DFT results

Calculations on Ni8MgMn3Sn4 in Pm-3m with PBEsol (remark: doubtful: it includes the strain energy of another functional's geometry) yield an energy relative to the composition-weighted average of Ni2MnSn and Ni2MgSn in their Fm-3m forms of -0.220 meV/atom.